{"formula": "MgCu2-type ScFe2", "xc": "r2SCAN", "interband ε2 (3 eV)": 13, "interband ε2 (5 eV)": 9.7}